Simulation summary

Calculations on ordered AlP0.5As0.5 (space group Cm) with DFT-PBEsol yield a B0 of 79 GPa. With PET-OMat-S (machine-learned potential), we obtain for Si4TiV (space group P2_1/m) a B0 of 141 GPa. Calculations on MoTaW2 (space group Ama2) with EAM (force field) yield a B0 of 269 GPa. With SevenNet-0 (machine-learned potential), we obtain for O8P2ScY (space group I-4m2) a B0 of 138 GPa. With WC, we obtain for CaCs2F6Hg (space group Fm-3m) a B0 of 55 GPa. Calculations on ordered GaAlSe1.5S1.5 (space group Cm) with PET-OMAD-S (machine-learned potential) yield a B0 of 60 GPa. With PET-OMat-S+D3(BJ) (machine-learned potential), we obtain for AsGaP2 (space group Cm) a B0 of 55 GPa. With DFT-PBE, we obtain for face-centered cubic strontium a B0 of 12 GPa. Experimentally, Sr (Fm-3m) has a bulk modulus of 12.08 GPa (298 K, isothermal). Calculations on SnAlInGeO6 (space group R3) with SevenNet-0 (machine-learned potential) yield a B0 of 127 GPa. Calculations on C3Ta2V (space group P-3m1) with MACE-MPA-0 (machine-learned potential) yield a B0 of 328 GPa. Calculations on Fe5Ni3B4 (space group Pm) with SevenNet-l3i5 (machine-learned potential) yield a B0 of 202 GPa. With MACE-MPA-0 (machine-learned potential), we obtain for zinc silicate (space group Pbam) a B0 of 174 GPa. With DFT (LDA), we obtain for ordered Si2.5GeSn0.5C (space group R3m) a B0 of 93 GPa. With MACE-MPA-0+D3(BJ) (machine-learned potential), we obtain for selenium (space group C2) a B0 of 21 GPa. As measured, Se (P3121) has a bulk modulus of 7.9 GPa (298 K, isothermal, crystalline). Calculations on Au3KRb2Sb2 (space group R-3m) with DFT (LDA) yield a B0 of 33 GPa. With optB88-vdW, we obtain for zinc-blende Si0.5Ge0.5 a B0 of 73 GPa. Calculations on AlIn2GaAs2Sb2 (space group Pmm2) with PET-MAD-S 1.6 (machine-learned potential) yield a B0 of 52 GPa. With EAM (force field), we obtain for Mo3TaTi2 (space group Cmmm) a B0 of 187 GPa. Calculations on Hg5Se2Te3 (space group C2) with PET-OMat-S+D3(BJ) (machine-learned potential) yield a B0 of 42 GPa. Calculations on Cu3Pt (space group Pm-3m) with EAM (force field) yield a B0 of 163 GPa. With PET-OMAD-S (machine-learned potential), we obtain for ordered PbMo0.5W0.5O4 (space group I-4) a B0 of 70 GPa. Calculations on InGaAl2O6 (space group R3) with DFT-PBEsol yield a B0 of 206 GPa. Calculations on GeNiSiTi (space group Pmn2_1) with MACE-MPA-0 (machine-learned potential) yield a B0 of 140 GPa. Calculations on ordered NaBr0.25Cl0.75 (space group Pm-3m) with DFT-PBE yield a B0 of 23 GPa.